DFT results

MACE-MPA-0 (machine-learned potential) predicts that ordered K0.25Rb0.75AgSe (space group I4mm, #107) (+3.6% shear, axes [001] and [110]) (remark: without LO-TO splitting) has a highest zone-center phonon of 128 cm-1.

r2SCAN+D3(BJ) predicts that 3R-ZnIn2S4 has a lowest optical phonon at the zone centre (negative if imaginary) of 33.43 cm⁻¹.

optB88-vdW gives Ba2Ag (space group I4/mcm, #140) (in the unit cell of Ca2Ag) a density of states within about 0.2 eV of the Fermi level of 1.023 states/eV per atom.

r2SCAN gives Ag3Al2GaO6 (space group C2/m, #12) a volume of 11.3 Å³/atom.

r2SCAN predicts that ordered Hf0.75Zr0.25Se2 (space group C2/m, #12) has a mean distance from the Se site to its 3 nearest neighbours of 2.666 Å.

PBEsol+DMFT predicts that VSnS2Se2 (space group P-3m1, #164) (-1% (0001) biaxial strain) has a largest lasting moment of a d shell in the paramagnet of 0.882 μB, a largest instantaneous moment of a d shell of 1.977 μB and a mass enhancement of the quasiparticles of 1.859.

GFN1-xTB (tight binding) predicts that Ga2Al3As5 (space group R3m) has a lowest optical phonon at the zone centre (negative if imaginary) of 37.23 cm⁻¹.

HISS predicts that BeHgGeS4 (space group I-4, #82) has a calculated smallest direct gap of 3.248 eV, a shear modulus (Hill average) of 30.48 GPa, a Young's modulus (Hill average) of 77.10 GPa, an elastic constant C11 of 82.82 GPa, an elastic constant C12 of 37.48 GPa and an elastic constant C13 of 43.47 GPa.

SevenNet-0 (machine-learned potential) gives Ca3ZnAl3Ga2 (space group P-62m) an elastic constant C44 of 22.91 GPa, a Poisson's ratio (Hill average) of 0.320, a longitudinal speed of sound in a polycrystal of 4.656 km/s, a transverse speed of sound in a polycrystal of 2.398 km/s and an elastic Debye temperature of 287.6 K.

PET-OMat-S (machine-learned potential) predicts that ordered BaS0.25Se0.75 (space group P4/mmm, #123) has an elastic constant C44 of 15.85 GPa, a Poisson's ratio (Hill average) of 0.253, a longitudinal speed of sound in a polycrystal of 3.735 km/s, a transverse speed of sound in a polycrystal of 2.147 km/s and an elastic Debye temperature of 214.0 K.

rev-vdW-DF2 predicts that SrPt2Zn3 (space group P6/mmm, #191) (remark: doubtful: it includes the strain energy of another functional's geometry) has a formation energy of -0.60 eV/atom.

PBEsol predicts that RuPt5 (space group C2/m, #12) has a volume of 14.7 Å³/atom.